Tl2H4AsPO8 (C2) was studied in TASK, where its calculated E_gap equals 6.07 eV.